DFT results

compound; symmetry; system; functional; remark; result
CdO; Fm-3m; Cl on O's site; DFT-HSE06; -; "(+1/0) thermodynamic transition level above the valence band edge 0.90 eV; (+1/0) thermodynamic transition level below the conduction band edge 0.00 eV"
ordered Hf₀.₅Zr₀.₅O₂; Pc; La-Sr pair (La_Hf–Sr_Hf), chemically ordered alloy; DFT-HSE06; "the host may rearrange around La_Hf–Sr_Hf(+2); the host may rearrange around La_Hf–Sr_Hf(+1)"; "(+2/+1) thermodynamic transition level above the valence band edge 0.46 eV; (+2/+1) thermodynamic transition level below the conduction band edge 5.12 eV"
AlZn₂CuS₄; I4̄2m; Zn monovacancy; DFT-HSE06; further charges may be stable; "(0/-1) thermodynamic transition level above the valence band edge 0.47 eV; (0/-1) thermodynamic transition level below the conduction band edge 2.61 eV; (-1/-2) thermodynamic transition level above the valence band edge 0.96 eV; (-1/-2) thermodynamic transition level below the conduction band edge 2.12 eV"
Nb2MoO8; P1; interstitial H; DD-RSH-CAM; -; "(+1/0) thermodynamic transition level above the valence band edge 4.18 eV; (+1/0) thermodynamic transition level below the conduction band edge 0.19 eV"
Te₂O₃F₂; P1̄; substitutional Nb impurity at the Te site, 2i site at (0.12, 0.4, 0.22); DFT-HSE06; -; "(+1/0) thermodynamic transition level above the valence band edge 3.26 eV; (+1/0) thermodynamic transition level below the conduction band edge 1.40 eV; (0/-1) thermodynamic transition level above the valence band edge 3.31 eV; (0/-1) thermodynamic transition level below the conduction band edge 1.35 eV"
SnGaBaH; P3m1; Sn-on-Ga antisite; r2SCAN with HSE06 band edges; further charges may be stable; "(+1/-1) thermodynamic transition level above the valence band edge 0.74 eV; (+1/-1) thermodynamic transition level below the conduction band edge 0.08 eV"
CdCN₂; R3̄m; substitutional Co impurity at the Cd site; DFT-HSE06; -; "(+1/0) thermodynamic transition level above the valence band edge 0.12 eV; (+1/0) thermodynamic transition level below the conduction band edge 3.51 eV; (0/-1) thermodynamic transition level above the valence band edge 3.31 eV; (0/-1) thermodynamic transition level below the conduction band edge 0.32 eV"
Ta₂CdBa₃O₉; P3̄m1; Ta monovacancy; DFT-HSE06; further charges may be stable; "(+1/0) thermodynamic transition level above the valence band edge 1.09 eV; (+1/0) thermodynamic transition level below the conduction band edge 4.00 eV; (0/-1) thermodynamic transition level above the valence band edge 1.61 eV; (0/-1) thermodynamic transition level below the conduction band edge 3.48 eV; (-1/-5) thermodynamic transition level above the valence band edge 2.52 eV; (-1/-5) thermodynamic transition level below the conduction band edge 2.58 eV"
monoclinic TaLaO₄; -; substitutional N impurity at the O site, Wyckoff 4e, x = 0.33, y = 0.67, z = 0.95; DFT-HSE06; -; "(+3/+2) thermodynamic transition level above the valence band edge 2.09 eV; (+3/+2) thermodynamic transition level below the conduction band edge 2.94 eV"
YAG (Y3Al5O12); Ia-3d; Ti on Al's site, site 16a at 0 0 0; r2SCAN with HSE06 band edges; -; "(+1/0) thermodynamic transition level above the valence band edge 4.53 eV; (+1/0) thermodynamic transition level below the conduction band edge 1.73 eV; (0/-1) thermodynamic transition level above the valence band edge 6.03 eV; (0/-1) thermodynamic transition level below the conduction band edge 0.23 eV"
TaAlO₄; I4₁md; interstitial O; r2SCAN with HSE06 band edges; further charges may be stable; "(0/-2) thermodynamic transition level above the valence band edge 2.25 eV; (0/-2) thermodynamic transition level below the conduction band edge 2.02 eV"
YBaKSi₂O₇; P2₁/c; substitutional P impurity at the Si site, Wyckoff 4e, x = 0.33, y = 0.73, z = 0.38; r2SCAN with HSE06 band edges; -; "(+1/-1) thermodynamic transition level above the valence band edge 5.10 eV; (+1/-1) thermodynamic transition level below the conduction band edge 1.39 eV"
LiAl(NH2)4; P21/c; Tm on Li's site; r2SCAN+rVV10 with HSE06 band edges; "further charges may be stable; 4f levels left out"; "(+2/+1) thermodynamic transition level above the valence band edge 3.32 eV; (+2/+1) thermodynamic transition level below the conduction band edge 1.69 eV; (+1/0) thermodynamic transition level above the valence band edge 4.72 eV; (+1/0) thermodynamic transition level below the conduction band edge 0.28 eV"
HfMo2O8; P-31c; O vacancy, site 12i at 0.16 0.5 0.13; DD-RSH-CAM; further charges may be stable; "(+2/+1) thermodynamic transition level above the valence band edge 4.51 eV; (+2/+1) thermodynamic transition level below the conduction band edge 1.73 eV; (+1/0) thermodynamic transition level above the valence band edge 5.71 eV; (+1/0) thermodynamic transition level below the conduction band edge 0.53 eV"
rutile GeO2; P42/mnm; Si on Ge's site next to a vacancy of Ge; DFT-HSE06; Si_Ge–v_Ge can rearrange into a lower defect; "(-2/-3) thermodynamic transition level above the valence band edge 1.71 eV; (-2/-3) thermodynamic transition level below the conduction band edge 2.03 eV"
wurtzstannite CdCu₂GeS₄; -; Ge monovacancy; r2SCAN with HSE06 band edges; -; "(+2/+1) thermodynamic transition level above the valence band edge 0.23 eV; (+2/+1) thermodynamic transition level below the conduction band edge 1.45 eV; (-1/-2) thermodynamic transition level above the valence band edge 1.24 eV; (-1/-2) thermodynamic transition level below the conduction band edge 0.43 eV"
GaSb; -; Zn-vacancy pair (Zn_Ga–V_Sb); DFT-HSE06; -; "(+2/0) thermodynamic transition level above the valence band edge 0.10 eV; (+2/0) thermodynamic transition level below the conduction band edge 0.65 eV"
ferroelectric orthorhombic HfO₂; -; Sc-Ti pair (Sc_Hf–Ti_Hf); DFT-HSE06; "some electrons of Sc_Hf–Ti_Hf(-6) may be the host's own; Sc_Hf–Ti_Hf(-6) may not be converged"; "(-3/-6) thermodynamic transition level above the valence band edge 6.02 eV; (-3/-6) thermodynamic transition level below the conduction band edge 0.07 eV"
bixbyite In2O3; Ia-3; C on O's site next to N on O's site; PBE0; C_O–N_O(+5) may not be converged; (+5/+3) thermodynamic transition level above the valence band edge 1.80 eV
ordered Mg₀.₅Cd₀.₅Te; P3m1; substitutional Li impurity at the Mg site; r2SCAN+rVV10 with HSE06 band edges; -; "(0/-1) thermodynamic transition level above the valence band edge 0.15 eV; (0/-1) thermodynamic transition level below the conduction band edge 2.07 eV"
ZnAl2GeN4; I-42m; Ni on Zn's site; DFT-HSE06; -; "(+1/0) thermodynamic transition level above the valence band edge 0.93 eV; (+1/0) thermodynamic transition level below the conduction band edge 3.30 eV; (0/-1) thermodynamic transition level above the valence band edge 3.49 eV; (0/-1) thermodynamic transition level below the conduction band edge 0.74 eV"
BaSi₂P₂; P4₂mc; Si monovacancy, Wyckoff 4e, x = 0.17, y = 0.5, z = 0.61; r2SCAN with HSE06 band edges; further charges may be stable; "(+2/+1) thermodynamic transition level above the valence band edge 0.13 eV; (+2/+1) thermodynamic transition level below the conduction band edge 1.21 eV; (+1/0) thermodynamic transition level above the valence band edge 0.46 eV; (+1/0) thermodynamic transition level below the conduction band edge 0.88 eV; (0/-2) thermodynamic transition level above the valence band edge 1.18 eV; (0/-2) thermodynamic transition level below the conduction band edge 0.16 eV"
β-Ga₂O₃; -; substitutional C impurity at the O site, 4i site at (0.5, 0, 0.76); DD-RSH-CAM; further charges may be stable; "(+4/+3) thermodynamic transition level above the valence band edge 2.87 eV; (+4/+3) thermodynamic transition level below the conduction band edge 2.86 eV; (+3/+2) thermodynamic transition level above the valence band edge 2.92 eV; (+3/+2) thermodynamic transition level below the conduction band edge 2.81 eV; (+2/0) thermodynamic transition level above the valence band edge 3.12 eV; (+2/0) thermodynamic transition level below the conduction band edge 2.61 eV"
Y3BiO3; C2/m; Zr on Y's site, site 4i at 0.13 0 0.9; r2SCAN with HSE06 band edges; further charges may be stable; "(+1/0) thermodynamic transition level above the valence band edge 0.12 eV; (+1/0) thermodynamic transition level below the conduction band edge 0.59 eV; (0/-1) thermodynamic transition level above the valence band edge 0.19 eV; (0/-1) thermodynamic transition level below the conduction band edge 0.52 eV; (-1/-3) thermodynamic transition level above the valence band edge 0.36 eV; (-1/-3) thermodynamic transition level below the conduction band edge 0.35 eV"
MgBi₂Se₄; R3̄m; substitutional Al impurity at the Mg site; r2SCAN+rVV10 with HSE06 band edges; -; "(+1/0) thermodynamic transition level above the valence band edge 1.20 eV; (+1/0) thermodynamic transition level below the conduction band edge 0.00 eV"
Al₂Sr₃P₄; C2/c; substitutional Co impurity at the Al site; r2SCAN with HSE06 band edges; -; "(+1/0) thermodynamic transition level above the valence band edge 0.25 eV; (+1/0) thermodynamic transition level below the conduction band edge 1.73 eV; (0/-1) thermodynamic transition level above the valence band edge 0.56 eV; (0/-1) thermodynamic transition level below the conduction band edge 1.42 eV; (-1/-2) thermodynamic transition level above the valence band edge 1.70 eV; (-1/-2) thermodynamic transition level below the conduction band edge 0.28 eV"
ZnBe2S3; Fdd2; Al on Zn's site; r2SCAN with HSE06 band edges; further charges may be stable; "(+1/-1) thermodynamic transition level above the valence band edge 3.76 eV; (+1/-1) thermodynamic transition level below the conduction band edge 0.34 eV"
BeMgO₂; Pna2₁; Mg monovacancy; DFT-HSE06; -; "(-1/-2) thermodynamic transition level above the valence band edge 2.03 eV; (-1/-2) thermodynamic transition level below the conduction band edge 4.53 eV"
ordered Ga₀.₈Al₀.₂Sb; R3m; Ga monovacancy, Wyckoff position 3a (0, 0, 0); DFT-HSE06; -; "(-2/-3) thermodynamic transition level above the valence band edge 0.77 eV; (-2/-3) thermodynamic transition level below the conduction band edge 0.20 eV"
ordered Ge₀.₂₅Si₀.₇₅O₂; P3₂21; substitutional Al impurity at the Ge site; DFT-HSE06; further charges may be stable; "(0/-1) thermodynamic transition level above the valence band edge 1.31 eV; (0/-1) thermodynamic transition level below the conduction band edge 5.66 eV"
4H-SiC; P6₃mc; substitutional Ba impurity at the Si site, Wyckoff position 2a (0, 0, 0); DFT-HSE06; -; "(+2/+1) thermodynamic transition level above the valence band edge 0.53 eV; (+2/+1) thermodynamic transition level below the conduction band edge 2.61 eV; (+1/0) thermodynamic transition level above the valence band edge 1.12 eV; (+1/0) thermodynamic transition level below the conduction band edge 2.02 eV; (0/-1) thermodynamic transition level above the valence band edge 1.43 eV; (0/-1) thermodynamic transition level below the conduction band edge 1.71 eV"
ZnGaInO₄; P2/m; In monovacancy, chemically ordered alloy; DFT-r2SCAN; the host may rearrange around v_In(0); (0/-2) thermodynamic transition level above the valence band edge 0.25 eV